According to BEEF-vdW, Co2NiAu6Ga6 (space group R3) (remark: doubtful: it includes the strain energy of another functional's geometry) has a CoAu2Ga2–NiAu2Ga2 mixing energy (P3m1 endmembers as reference) of 12.81 meV atom⁻¹.